Computed values

| Compound | Symmetry | Case | Functional | Result |
|---|---|---|---|---|
| Hg₇Cd₈ReTe₈S₈ | P1 | - | r²SCAN+rVV10 | maximum on-site magnetic moment 1.40 μ_B; magnetization 0.00 T; energy advantage of parallel spin alignment over the best alternative arrangement -4 meV per magnetic atom |
| InAl₂N₃ | Cmc2₁ | nonmagnetic calculation | DFT (r2SCAN) | volume 12.0 Å^3/atom |